crystal; symmetry; theory; volume per atom [Å3/atom]
AgCd2AlS4; #121; DFT-PBEsol; 23